compound	symmetry	theory	volume [Å³ per atom]
monoclinic Sb2SeS2	P2_1, no. 4	r2SCAN+rVV10	27.4